Relaxed structures from a DFT study of interstitial H in amorphous In-Sn-Zn oxide (In:Sn:Zn = 4:1:1)

They can include metastable forms and reference structures, such as a clean host or a free molecule. Learned potentials proposed many of the starting structures, and made any amorphous part.

A periodic cell (HIn40O90Sn10Zn10, charge +1), relaxed in r2SCAN:
151
Lattice="12.619 0 0 0 12.619 0 0 0 12.619" pbc="T T T"
In 11.589 4.832 0.09
O 9.664 7.641 0.129
O 0.421 9.343 0.113
Zn 2.454 1.016 0.295
O 3.609 5.915 0.258
O 11.774 2.769 0.461
O 7.868 10.015 0.509
O 9.496 0.527 0.605
O 11.948 6.743 0.941
O 3.526 9.908 0.884
In 0.012 11.233 0.898
In 2.621 4.223 0.966
O 6.79 5.074 1.001
In 4.041 7.933 1.041
O 9.811 4.852 1.307
O 3.954 0.582 1.427
O 7.124 2.223 1.704
O 4.368 3.356 1.741
O 10.65 10.839 1.741
O 1.826 2.318 1.796
O 12.057 0.446 1.988
Zn 9.959 7.085 1.957
Sn 12.502 2.355 2.301
In 3.704 11.335 2.316
Sn 10.072 0.026 2.498
Sn 6.14 3.97 2.526
In 0.52 6.792 2.607
In 7.648 10.167 2.575
O 1.352 11.043 2.589
O 1.995 5.253 2.739
O 2.321 7.865 2.773
O 4.97 7.812 2.911
O 5.617 10.695 2.879
O 8.087 12.28 2.866
Sn 3.688 1.85 2.983
O 12.021 4.13 3.015
O 9.395 8.858 3.016
O 12.347 8.658 3.243
O 9.71 1.879 3.348
In 9.798 4.165 3.348
Sn 7.463 1.509 3.596
O 9.955 6.232 3.708
O 7.723 3.7 3.848
O 3.071 0.137 3.904
O 5.515 2.092 3.897
Sn 1.495 9.377 3.884
O 5.122 4.966 3.979
In 3.684 6.521 3.974
In 10.902 9.951 4.024
In 0.86 12.462 4.115
O 0.138 1.77 4.244
O 7.205 9.05 4.34
Sn 5.25 9.331 4.334
O 3.309 10.146 4.289
In 1.195 4.334 4.446
H 11.464 6.141 4.355
O 10.572 12.054 4.38
O 2.828 2.879 4.508
O 12.425 6.228 4.651
In 8.758 7.701 4.716
O 0.211 10.632 5.053
O 7.893 1.136 5.541
In 10.011 1.324 5.457
O 9.895 3.611 5.549
In 4.403 3.762 5.574
O 2.751 5.469 5.579
O 4.663 7.759 5.612
O 1.591 8.282 5.613
O 7.653 6.327 5.74
O 10.424 8.621 5.791
In 3.611 11.852 5.784
O 5.341 10.689 5.905
O 1.564 0.112 6.199
Zn 0.745 1.918 6.203
In 7.934 4.355 6.244
O 0.51 3.871 6.341
In 12.322 7.701 6.316
O 4.406 0.958 6.714
O 6.162 3.392 6.696
O 11.492 1.328 6.84
In 6.343 7.411 6.993
In 3.211 8.463 7.016
In 11.156 4.321 7.076
In 0.612 11.002 7.147
O 7.729 8.973 7.188
In 6.449 1.346 7.339
O 2.715 10.523 7.308
In 1.768 5.267 7.534
Zn 6.384 10.326 7.489
O 3.526 3.794 7.596
O 12.142 6.079 7.683
In 9.702 9.071 7.861
O 12.236 9.236 7.851
O 9.149 4.605 8.066
Sn 3.274 1.743 8.166
O 6.596 5.76 8.223
O 5.008 8.671 8.178
O 8.223 1.781 8.35
O 1.326 2.155 8.292
O 2.087 7.29 8.314
O 9.977 11.007 8.492
O 6.66 11.972 8.523
Sn 12.03 1.413 8.768
O 12.596 12.098 8.849
O 11.499 3.353 8.92
In 5.191 4.438 8.954
O 9.728 7.358 8.975
O 5.047 2.195 9.05
Zn 3.272 11 9.093
In 8.711 12.499 9.065
Zn 8.259 6.16 9.166
Zn 0.831 8.517 9.269
Zn 11.212 6.258 9.546
O 3.042 0.303 9.56
In 9.409 3.144 9.567
O 1.831 4.824 9.559
O 10.318 1.127 9.87
O 1.518 10.251 9.934
Zn 11.39 10.897 9.912
O 4.441 6.144 10.104
In 4.955 8.331 10.285
O 6.931 9.286 10.341
Zn 1.293 12.386 10.393
In 1.204 3.267 10.632
O 12.596 7.271 10.605
O 4.358 10.442 10.558
O 0.216 1.509 10.718
In 6.283 11.28 10.678
In 2.361 6.276 10.91
O 5.777 3.833 10.976
O 10.425 4.979 10.953
O 10.503 9.528 11.014
In 4.769 2.034 11.128
O 7.629 6.18 11.076
O 8.244 12.077 11.08
O 3.051 8.11 11.414
O 8.716 2.794 11.541
O 5.887 0.484 11.752
O 2.886 2.594 11.789
In 2.374 10.02 11.825
O 11.459 11.856 11.759
In 10.988 1.27 11.888
In 5.559 5.659 11.948
In 7.794 8.229 11.913
Sn 11.553 8.189 12.082
O 1.065 4.758 12.183
In 8.527 4.763 12.321
O 5.725 7.757 12.34
O 1.641 12.034 12.307
In 9.566 10.956 12.363
In 7.654 1.238 12.523

A periodic cell (HIn40O90Sn10Zn10, charge +1), relaxed in HSE06:
151
Lattice="12.619 0 0 0 12.619 0 0 0 12.619" pbc="T T T"
In 11.604 4.837 0.099
O 9.667 7.642 0.138
O 0.403 9.35 0.121
Zn 2.47 1.004 0.307
O 3.621 5.921 0.27
O 11.822 2.773 0.443
O 7.898 10 0.534
O 9.506 0.559 0.587
O 3.492 9.889 0.9
In 0.008 11.235 0.907
In 2.633 4.235 0.999
O 6.792 5.047 0.992
O 11.954 6.747 0.951
In 4.057 7.936 1.045
O 9.83 4.814 1.3
O 3.952 0.565 1.45
O 7.126 2.215 1.696
O 4.366 3.351 1.75
O 10.642 10.861 1.712
O 1.836 2.322 1.801
O 12.029 0.464 1.948
Zn 9.964 7.128 1.972
Sn 12.52 2.342 2.297
In 3.715 11.32 2.322
Sn 10.068 0.03 2.483
Sn 6.142 3.955 2.519
In 0.518 6.821 2.616
In 7.657 10.18 2.586
O 1.353 11.052 2.6
O 1.964 5.26 2.737
O 2.311 7.862 2.811
O 8.087 12.29 2.848
O 4.946 7.805 2.918
O 5.617 10.665 2.868
Sn 3.704 1.844 2.988
O 12.012 4.08 3.05
O 9.41 8.893 3.056
O 12.35 8.69 3.248
In 9.799 4.168 3.343
O 9.705 1.869 3.355
Sn 7.478 1.518 3.582
O 9.93 6.236 3.696
O 7.729 3.698 3.818
O 3.111 0.131 3.917
O 5.533 2.09 3.867
Sn 1.494 9.384 3.899
O 5.114 4.961 3.961
In 3.683 6.521 3.983
In 10.912 9.964 4.06
In 0.922 12.451 4.134
O 0.174 1.727 4.223
H 11.463 6.154 4.349
O 7.193 9.018 4.308
Sn 5.248 9.319 4.328
O 3.31 10.142 4.285
In 1.201 4.34 4.444
O 10.539 12.044 4.362
O 2.847 2.888 4.496
O 12.416 6.25 4.635
In 8.759 7.704 4.722
O 0.216 10.645 5.063
In 9.998 1.31 5.448
O 7.895 1.13 5.52
O 9.876 3.622 5.552
In 4.402 3.782 5.566
O 2.748 5.468 5.574
O 4.66 7.764 5.617
O 1.579 8.302 5.624
O 7.664 6.337 5.759
O 10.424 8.614 5.809
In 3.628 11.84 5.794
O 5.345 10.676 5.885
O 1.589 0.092 6.201
Zn 0.726 1.911 6.191
In 7.93 4.367 6.245
O 0.498 3.886 6.325
In 12.325 7.703 6.332
O 6.171 3.379 6.647
O 4.418 0.937 6.736
O 11.475 1.32 6.829
In 6.333 7.411 6.997
In 3.207 8.455 7.019
In 11.141 4.322 7.066
O 7.713 8.967 7.179
In 0.637 10.998 7.154
In 6.452 1.358 7.333
O 2.732 10.513 7.314
In 1.755 5.249 7.541
Zn 6.381 10.331 7.478
O 3.529 3.802 7.59
O 12.122 6.072 7.67
O 12.264 9.242 7.848
In 9.673 9.061 7.857
O 9.119 4.586 8.074
Sn 3.272 1.743 8.153
O 1.326 2.138 8.233
O 6.561 5.757 8.215
O 4.996 8.655 8.186
O 8.22 1.742 8.348
O 2.076 7.267 8.284
O 9.953 10.983 8.5
O 6.667 11.963 8.531
Sn 12.032 1.419 8.754
O 12.588 12.106 8.835
O 11.459 3.335 8.882
O 5.03 2.216 9.036
In 5.153 4.465 8.966
O 9.702 7.354 8.958
Zn 3.27 11.008 9.11
In 8.713 12.484 9.08
Zn 8.237 6.143 9.169
Zn 0.841 8.507 9.273
O 3.03 0.315 9.541
In 9.392 3.113 9.547
O 1.841 4.812 9.575
Zn 11.191 6.27 9.553
O 10.329 1.126 9.883
O 1.524 10.254 9.947
Zn 11.379 10.896 9.905
O 4.446 6.17 10.12
In 4.952 8.349 10.296
O 6.916 9.289 10.375
Zn 1.288 12.386 10.391
O 12.565 7.291 10.609
O 4.369 10.45 10.569
O 0.23 1.536 10.683
In 1.238 3.271 10.683
In 6.284 11.29 10.671
In 2.402 6.257 10.928
O 5.713 3.862 10.96
O 10.447 4.988 10.978
O 10.501 9.536 11.042
In 4.78 2.042 11.105
O 7.634 6.189 11.097
O 8.244 12.063 11.084
O 3.039 8.111 11.399
O 8.647 2.834 11.496
O 5.913 0.514 11.725
O 2.906 2.568 11.789
In 2.352 10.008 11.839
O 11.471 11.857 11.754
In 11.037 1.257 11.894
In 7.791 8.237 11.932
In 5.575 5.668 11.959
Sn 11.545 8.193 12.09
O 1.094 4.763 12.202
In 8.552 4.776 12.32
O 1.635 12.029 12.311
O 5.724 7.756 12.351
In 9.57 10.966 12.366
In 7.67 1.26 12.513

A periodic cell (HIn40O90Sn10Zn10, charge +1), relaxed in r2SCAN:
151
Lattice="12.619 0 0 0 12.619 0 0 0 12.619" pbc="T T T"
In 11.604 4.826 0.1
O 9.685 7.632 0.111
O 0.415 9.372 0.136
Zn 2.484 1.013 0.302
O 3.636 5.923 0.301
O 11.839 2.75 0.424
O 7.846 9.976 0.485
O 9.487 0.524 0.585
O 3.532 9.924 0.868
In 12.614 11.271 0.891
In 2.629 4.247 1.016
O 6.8 5.112 1.001
O 11.963 6.739 0.966
In 3.989 7.936 1.041
O 9.821 4.765 1.258
O 3.981 0.59 1.439
O 7.149 2.278 1.705
O 4.393 3.363 1.74
O 10.635 10.858 1.723
O 1.853 2.311 1.8
Zn 9.917 7.07 1.904
O 12.051 0.456 2.012
Sn 12.528 2.369 2.292
In 3.703 11.341 2.315
Sn 10.058 0.04 2.488
Sn 6.152 4.01 2.536
In 7.642 10.192 2.589
O 1.344 11.048 2.57
O 2.032 5.242 2.784
In 0.389 6.704 2.767
O 2.251 7.839 2.757
O 8.06 12.31 2.831
O 4.949 7.809 2.899
O 5.623 10.665 2.857
Sn 3.706 1.868 2.998
O 12.03 4.154 2.95
O 9.342 8.93 3.003
O 9.698 1.889 3.342
In 9.847 4.189 3.337
O 12.295 8.639 3.321
Sn 7.476 1.543 3.594
O 9.731 6.239 3.57
O 3.071 0.149 3.897
O 5.534 2.105 3.904
O 7.736 3.73 3.872
Sn 1.476 9.375 3.853
O 5.136 4.998 3.985
In 3.639 6.516 3.952
In 10.871 9.972 4.038
In 0.86 12.477 4.099
O 0.142 1.793 4.242
Sn 5.231 9.319 4.32
O 3.305 10.153 4.253
O 10.512 12.06 4.375
O 2.848 2.891 4.532
In 1.204 4.367 4.511
O 7.197 9.098 4.466
In 8.729 7.686 4.649
O 12.58 6.115 4.733
O 0.19 10.665 5.025
O 7.897 1.169 5.543
In 10.026 1.336 5.453
O 9.926 3.613 5.528
In 4.393 3.821 5.605
O 2.842 5.477 5.649
O 4.671 7.779 5.615
O 1.592 8.351 5.616
O 7.693 6.388 5.843
O 10.372 8.605 5.767
In 3.589 11.869 5.782
O 5.329 10.724 5.866
O 1.573 0.101 6.187
Zn 0.773 1.902 6.207
In 7.953 4.368 6.169
In 12.306 7.614 6.172
O 0.547 3.829 6.404
O 4.425 0.962 6.726
O 6.165 3.467 6.729
O 11.524 1.228 6.813
In 11.178 4.366 7.033
In 6.337 7.466 7.023
In 3.189 8.452 7.001
In 0.604 10.976 7.117
In 6.457 1.399 7.325
O 2.715 10.523 7.301
Zn 6.396 10.422 7.384
In 1.768 5.271 7.559
O 7.692 9.016 7.606
O 3.526 3.786 7.656
O 12.143 6.095 7.699
In 9.827 9.044 7.839
O 12.217 9.183 7.779
O 9.123 4.615 8.031
Sn 3.3 1.732 8.194
O 4.955 8.669 8.206
O 8.235 1.77 8.331
O 1.35 2.107 8.322
O 6.548 5.873 8.324
O 2.11 7.283 8.34
O 9.996 10.992 8.503
O 6.658 11.994 8.521
Sn 12.038 1.39 8.742
O 11.467 3.317 8.844
O 0.003 12.069 8.846
In 5.21 4.447 8.949
O 9.748 7.369 9.022
In 8.729 12.491 9.047
O 5.079 2.195 9.071
Zn 8.284 6.158 9.143
Zn 3.28 10.96 9.093
Zn 0.804 8.5 9.216
H 7.388 9.12 9.361
In 9.418 3.142 9.521
O 3.091 0.264 9.569
O 1.716 4.833 9.577
Zn 11.234 6.239 9.552
O 10.323 1.105 9.847
O 1.545 10.213 9.926
Zn 11.397 10.917 9.934
O 4.363 6.094 10.144
In 4.832 8.261 10.268
O 7.007 9.241 10.272
Zn 1.322 12.396 10.372
O 4.419 10.398 10.547
O 0.007 7.269 10.62
In 6.238 11.372 10.627
O 0.208 1.496 10.698
In 1.209 3.243 10.659
O 10.454 4.953 10.937
In 2.273 6.266 10.94
O 5.849 3.855 10.977
O 10.534 9.522 11.03
O 7.64 6.185 11.09
O 8.212 12.028 11.054
In 4.798 2.091 11.153
O 8.742 2.763 11.509
O 3.001 8.092 11.455
O 5.89 0.519 11.771
O 2.903 2.591 11.788
In 2.326 10.012 11.846
O 11.441 11.872 11.758
In 10.97 1.29 11.864
In 5.549 5.666 11.958
In 7.791 8.166 11.974
Sn 11.584 8.181 12.102
O 1.09 4.755 12.21
In 8.524 4.725 12.296
O 5.695 7.805 12.26
O 1.641 12.047 12.294
In 9.556 10.94 12.359
In 7.657 1.256 12.543

A periodic cell (HIn40O90Sn10Zn10, charge +1), relaxed in r2SCAN:
151
Lattice="12.619 0 0 0 12.619 0 0 0 12.619" pbc="T T T"
O 9.683 7.586 0.111
O 0.4 9.37 0.139
In 11.652 4.858 0.19
Zn 2.514 0.99 0.328
O 12.077 2.76 0.284
O 7.864 9.966 0.5
O 9.504 0.573 0.578
O 3.873 5.91 0.56
O 3.535 9.906 0.895
In 12.612 11.275 0.884
O 6.891 5.116 1.008
O 11.931 6.785 1.024
In 2.713 4.289 1.054
In 4.045 7.934 1.077
O 9.87 4.524 1.238
O 4.006 0.566 1.457
O 7.139 2.274 1.719
O 10.633 10.871 1.715
O 1.912 2.322 1.817
O 4.441 3.327 1.769
O 12.037 0.491 1.957
Zn 9.959 7.258 1.964
Sn 12.587 2.374 2.252
In 3.695 11.327 2.339
Sn 10.06 0.057 2.48
Sn 6.179 4.041 2.527
In 7.627 10.198 2.595
O 1.319 11.028 2.583
O 2.051 5.243 2.822
In 0.417 6.7 2.783
O 2.258 7.84 2.807
O 8.068 12.303 2.823
O 12.05 4.152 2.891
O 5.616 10.668 2.891
Sn 3.732 1.848 3.023
O 4.97 7.823 2.956
O 9.349 8.941 3.018
In 9.845 4.181 3.323
O 9.676 1.882 3.357
O 12.282 8.614 3.365
O 9.66 6.234 3.508
Sn 7.459 1.528 3.598
O 3.063 0.135 3.901
O 7.724 3.723 3.887
Sn 1.468 9.362 3.893
O 5.53 2.044 3.968
O 5.144 4.984 4.003
In 3.654 6.508 3.973
In 10.87 9.977 4.067
In 0.843 12.458 4.096
O 0.162 1.791 4.207
O 3.293 10.146 4.284
Sn 5.232 9.323 4.361
O 10.539 12.067 4.358
In 1.208 4.353 4.519
O 7.207 9.112 4.479
O 2.852 2.877 4.554
O 12.546 6.086 4.728
In 8.703 7.666 4.657
O 0.168 10.633 5.037
O 7.888 1.152 5.547
In 10.008 1.329 5.456
O 9.915 3.617 5.511
In 4.384 3.812 5.625
O 2.834 5.469 5.68
O 4.656 7.781 5.658
O 1.581 8.324 5.665
O 10.347 8.584 5.771
In 3.57 11.854 5.798
O 7.676 6.378 5.868
O 5.324 10.726 5.895
O 1.557 0.039 6.146
In 7.928 4.348 6.138
Zn 0.776 1.875 6.172
In 12.279 7.591 6.161
O 0.509 3.819 6.387
O 6.149 3.457 6.749
O 4.396 0.944 6.759
O 11.521 1.181 6.786
In 11.152 4.372 7.02
In 6.314 7.451 7.051
In 3.162 8.409 7.063
In 0.594 10.967 7.121
In 6.428 1.376 7.314
O 2.705 10.494 7.336
Zn 6.387 10.413 7.409
In 1.73 5.195 7.582
O 7.672 8.998 7.619
O 3.509 3.783 7.695
O 12.134 6.085 7.701
In 9.811 9.018 7.844
O 12.198 9.17 7.766
O 9.083 4.596 8.02
Sn 3.284 1.731 8.231
O 1.333 2.014 8.161
O 8.214 1.723 8.306
O 4.925 8.637 8.254
O 6.512 5.88 8.367
O 2.096 7.225 8.455
O 9.976 10.964 8.502
O 6.636 11.977 8.547
Sn 12.052 1.387 8.71
O 11.41 3.294 8.805
O 12.612 12.046 8.849
In 5.2 4.431 8.984
O 9.748 7.343 9.023
O 5.071 2.19 9.092
Zn 8.274 6.139 9.131
Zn 3.28 10.959 9.119
In 8.714 12.461 9.05
Zn 0.756 8.54 9.208
H 7.384 9.128 9.365
In 9.379 3.083 9.464
O 3.086 0.267 9.611
O 1.582 4.721 9.596
Zn 11.236 6.212 9.563
O 10.329 1.071 9.821
Zn 11.365 10.933 9.939
O 1.553 10.196 9.956
O 4.323 6.049 10.198
In 4.831 8.243 10.313
O 7.014 9.256 10.279
Zn 1.309 12.373 10.385
O 0.23 1.489 10.634
O 0 7.293 10.609
O 4.41 10.384 10.581
In 2.191 6.324 10.739
In 6.227 11.371 10.656
In 1.127 3.272 10.915
O 5.864 3.839 11.002
O 10.545 4.996 11.005
O 10.512 9.526 11.047
O 7.661 6.176 11.082
O 8.209 12.033 11.066
In 4.786 2.09 11.174
O 8.782 2.771 11.474
O 3.004 8.028 11.525
O 5.902 0.532 11.783
In 10.98 1.318 11.838
O 2.908 2.603 11.849
O 11.44 11.888 11.753
In 2.329 9.972 11.872
In 5.59 5.655 11.989
In 7.816 8.17 11.958
Sn 11.571 8.18 12.1
In 8.609 4.755 12.279
O 1.177 4.905 12.289
O 5.732 7.814 12.255
O 1.652 12.034 12.308
In 9.552 10.966 12.368
In 7.666 1.301 12.538

A periodic cell (HIn40O90Sn10Zn10, charge +1), relaxed in HSE06:
151
Lattice="12.619 0 0 0 12.619 0 0 0 12.619" pbc="T T T"
O 9.687 7.599 0.124
In 11.667 4.861 0.202
O 0.378 9.368 0.153
Zn 2.517 0.976 0.338
O 12.1 2.771 0.278
O 9.506 0.602 0.548
O 7.89 9.945 0.517
O 3.886 5.926 0.582
O 3.507 9.893 0.907
In 12.603 11.269 0.9
O 6.886 5.089 1.005
O 11.94 6.786 1.034
In 2.722 4.31 1.08
In 4.074 7.944 1.077
O 9.888 4.502 1.238
O 3.996 0.551 1.476
O 7.139 2.269 1.714
O 10.616 10.894 1.679
O 1.914 2.329 1.821
O 4.431 3.326 1.774
O 11.997 0.517 1.891
Zn 9.962 7.311 1.987
Sn 12.596 2.358 2.253
In 3.711 11.316 2.346
Sn 10.051 0.061 2.457
Sn 6.176 4.023 2.523
In 7.637 10.208 2.599
O 1.316 11.039 2.6
O 2.032 5.263 2.818
In 0.426 6.748 2.786
O 8.065 12.311 2.801
O 12.043 4.102 2.934
O 2.253 7.852 2.856
O 5.617 10.64 2.883
Sn 3.737 1.846 3.023
O 4.95 7.824 2.963
O 9.367 8.974 3.058
In 9.838 4.191 3.32
O 9.669 1.871 3.357
O 12.288 8.659 3.365
O 9.624 6.241 3.498
Sn 7.469 1.533 3.587
O 3.103 0.131 3.918
O 5.543 2.045 3.927
O 7.724 3.721 3.866
Sn 1.468 9.375 3.921
O 5.133 4.979 3.983
In 3.653 6.508 3.974
In 10.878 9.989 4.116
In 0.912 12.444 4.122
O 0.174 1.727 4.187
O 3.296 10.15 4.288
O 10.508 12.057 4.333
Sn 5.232 9.313 4.359
O 2.858 2.893 4.535
In 1.203 4.386 4.515
O 7.201 9.095 4.45
O 12.555 6.123 4.711
In 8.702 7.67 4.668
O 0.174 10.652 5.059
In 10.001 1.316 5.439
O 7.892 1.137 5.524
O 9.897 3.63 5.51
In 4.378 3.829 5.612
O 2.828 5.473 5.675
O 4.657 7.788 5.663
O 1.566 8.353 5.692
O 10.351 8.575 5.79
In 3.592 11.842 5.813
O 7.674 6.389 5.878
O 5.333 10.709 5.886
In 7.92 4.362 6.135
O 1.586 0.027 6.162
Zn 0.753 1.871 6.156
In 12.286 7.585 6.183
O 0.497 3.831 6.366
O 6.154 3.433 6.683
O 4.41 0.924 6.777
O 11.495 1.214 6.788
In 11.136 4.351 7.021
In 6.301 7.441 7.067
In 3.16 8.394 7.071
In 0.624 10.956 7.135
In 6.435 1.393 7.306
O 2.724 10.479 7.347
Zn 6.447 10.441 7.369
In 1.716 5.173 7.587
O 7.664 8.986 7.611
O 3.509 3.788 7.682
O 12.116 6.065 7.689
O 12.208 9.175 7.774
In 9.797 9.005 7.85
O 9.067 4.569 8.025
O 1.333 2.013 8.13
Sn 3.28 1.731 8.211
O 8.22 1.689 8.296
O 6.496 5.839 8.342
O 4.901 8.569 8.272
O 2.078 7.202 8.439
O 9.963 10.944 8.502
O 6.659 11.976 8.541
Sn 12.055 1.395 8.707
O 11.384 3.283 8.799
O 12.607 12.057 8.834
In 5.148 4.46 9.009
O 9.729 7.329 9.005
O 5.051 2.211 9.076
Zn 8.257 6.112 9.133
Zn 3.284 10.963 9.137
In 8.729 12.451 9.059
Zn 0.763 8.538 9.214
H 7.37 9.114 9.371
In 9.359 3.05 9.45
O 3.074 0.276 9.585
O 1.601 4.707 9.607
Zn 11.226 6.22 9.569
O 10.34 1.076 9.845
Zn 11.361 10.927 9.929
O 1.559 10.201 9.971
O 4.316 6.073 10.216
In 4.824 8.257 10.331
O 7.016 9.245 10.284
Zn 1.31 12.375 10.386
O 0.246 1.509 10.615
O 12.614 7.302 10.619
O 4.442 10.392 10.578
In 6.242 11.38 10.64
In 2.195 6.325 10.729
In 1.156 3.273 10.944
O 5.784 3.863 10.994
O 10.566 5.035 11.045
In 4.787 2.085 11.148
O 7.663 6.183 11.098
O 10.52 9.52 11.06
O 8.216 11.999 11.052
O 8.696 2.832 11.429
O 2.993 8.033 11.515
O 5.941 0.561 11.746
O 11.452 11.872 11.746
O 2.918 2.562 11.838
In 11.045 1.286 11.854
In 2.294 9.955 11.895
In 5.593 5.659 12.005
In 7.819 8.173 11.959
Sn 11.566 8.173 12.106
In 8.633 4.779 12.288
O 1.205 4.903 12.297
O 5.736 7.815 12.258
O 1.639 12.022 12.318
In 9.554 10.963 12.358
In 7.68 1.342 12.53

A periodic cell (HIn40O90Sn10Zn10, charge +1), relaxed in r2SCAN:
151
Lattice="12.619 0 0 0 12.619 0 0 0 12.619" pbc="T T T"
In 11.588 4.85 0.14
O 9.661 7.64 0.098
O 0.415 9.351 0.111
Zn 2.444 1.02 0.295
O 3.605 5.916 0.251
O 11.71 2.783 0.496
O 7.871 10.006 0.488
O 9.475 0.516 0.598
O 3.514 9.913 0.877
In 0.003 11.234 0.901
In 2.61 4.233 0.977
O 6.788 5.068 0.994
O 11.929 6.768 0.988
In 4.036 7.939 1.031
O 3.945 0.602 1.431
O 9.778 4.954 1.37
O 7.123 2.227 1.703
O 4.358 3.363 1.741
O 10.626 10.821 1.749
O 1.811 2.314 1.794
Zn 9.966 7.112 1.949
O 12.03 0.443 1.97
Sn 12.497 2.344 2.313
In 3.695 11.35 2.301
Sn 10.054 0.016 2.491
Sn 6.133 3.971 2.525
In 7.633 10.168 2.538
O 1.354 11.059 2.581
O 2.001 5.254 2.746
In 0.493 6.784 2.683
O 2.312 7.868 2.776
O 8.066 12.275 2.849
O 4.971 7.821 2.9
O 5.605 10.702 2.851
Sn 3.668 1.87 2.991
O 11.993 4.117 3.007
O 9.385 8.776 3.016
O 12.344 8.687 3.238
O 9.691 1.861 3.35
In 9.804 4.108 3.352
Sn 7.447 1.5 3.593
O 7.727 3.707 3.844
O 9.999 6.215 3.814
O 3.072 0.151 3.911
O 5.507 2.103 3.891
Sn 1.498 9.391 3.877
O 5.119 4.971 3.975
In 3.68 6.528 3.965
In 10.892 9.95 4.007
In 0.88 12.464 4.126
H 10.952 6.233 4.195
O 0.09 1.738 4.251
O 7.202 9.115 4.321
Sn 5.238 9.347 4.316
O 3.31 10.169 4.276
O 10.522 12.032 4.378
O 2.794 2.901 4.511
In 1.158 4.419 4.483
O 12.449 6.206 4.651
In 8.717 7.791 4.809
O 0.211 10.651 5.047
O 7.884 1.131 5.537
In 10.007 1.304 5.461
O 9.89 3.599 5.55
In 4.378 3.781 5.577
O 2.787 5.484 5.61
O 4.674 7.772 5.596
O 1.613 8.324 5.614
O 7.632 6.319 5.697
O 10.44 8.631 5.778
In 3.613 11.852 5.789
O 5.344 10.688 5.899
O 1.57 0.12 6.219
Zn 0.746 1.919 6.194
In 7.926 4.351 6.238
In 12.345 7.643 6.248
O 0.52 3.855 6.37
O 4.401 0.957 6.715
O 6.15 3.391 6.683
O 11.488 1.326 6.845
In 6.332 7.389 6.988
In 3.223 8.465 7.011
In 11.16 4.324 7.07
O 7.778 8.929 7.118
In 0.608 10.985 7.144
In 6.442 1.344 7.332
O 2.718 10.525 7.309
Zn 6.428 10.3 7.451
O 3.519 3.788 7.613
In 1.772 5.27 7.552
O 12.148 6.072 7.698
O 12.232 9.2 7.816
In 9.757 9.056 7.866
O 9.144 4.6 8.06
Sn 3.267 1.738 8.167
O 6.602 5.74 8.209
O 5.031 8.664 8.166
O 8.216 1.774 8.345
O 1.323 2.162 8.331
O 2.105 7.292 8.317
O 9.992 11.001 8.487
O 6.676 11.948 8.496
Sn 12.026 1.417 8.772
O 12.602 12.101 8.847
O 11.482 3.355 8.925
O 5.05 2.181 9.044
In 5.189 4.429 8.955
O 9.732 7.347 8.987
Zn 3.259 11.002 9.095
In 8.717 12.489 9.05
Zn 8.261 6.15 9.161
Zn 0.82 8.503 9.246
O 3.045 0.304 9.572
In 9.396 3.135 9.562
O 1.823 4.834 9.577
Zn 11.22 6.245 9.56
O 10.311 1.121 9.871
O 1.502 10.241 9.926
Zn 11.406 10.908 9.919
O 4.446 6.146 10.098
In 4.955 8.328 10.277
O 6.934 9.281 10.317
Zn 1.291 12.399 10.396
O 4.358 10.437 10.545
In 1.193 3.27 10.637
O 12.604 7.267 10.613
O 0.199 1.515 10.736
In 6.281 11.278 10.65
In 2.362 6.28 10.92
O 5.759 3.823 10.974
O 10.433 4.988 10.996
O 10.515 9.533 11.002
In 4.75 2.022 11.12
O 7.624 6.168 11.066
O 8.238 12.074 11.063
O 3.056 8.113 11.415
O 8.72 2.804 11.551
O 5.882 0.478 11.74
O 2.875 2.595 11.787
In 2.359 10.018 11.819
O 11.451 11.864 11.767
In 10.972 1.28 11.896
In 5.558 5.653 11.944
In 7.794 8.222 11.887
Sn 11.554 8.189 12.08
O 1.049 4.752 12.201
In 8.543 4.78 12.331
O 5.727 7.755 12.331
In 9.561 10.957 12.344
O 1.634 12.035 12.305
In 7.64 1.243 12.516
